DFT results

Formula & Space group & System & Method & Distance from Cd to its nearest atom (at the core, charge -1) [Å] & Löwdin charge of Cd (at the core, charge -1) [e] & Distance of its best site from the core's centre (charge -1) [Å] & Excess Voronoi volume of its best site in the clean core (charge -1) [%] \\
\hline
BAs & F$\bar{4}$3m, No. 216 & Cd_B substitutional defect at a 30° Shockley partial with B core, Burgers vector 1/6⟨112⟩, line along ⟨110⟩, glide plane (111), core structure: glide set, with its core atoms paired along the line, one defect per 13.5 Å of line & r²SCAN & 2.42 & 1.32 & 2.9 & 6.6 \\